First-principles data

According to rev-vdW-DF2 with spin-orbit coupling, AbA/CaC/AbA-stacked 3-layer WSe$_2$ (sites lettered from the bottom, anions in capitals, doped by two symmetric gates, carriers at 300 K, atoms held fixed, steps are vacuum above minus below, each extrapolated to the plane midway between the outermost atoms) (remark: the same calculation in r2SCAN+rVV10 missed its lab check) has a potential jump when doped with 3×10¹³ e⁻/cm² of 0.0 mV.